Calculated properties

* BiAgMg (F4̄3m), (1 1 0) slab, thickness t = 16.4 Å: r2SCAN+SOC work function 4.05 eV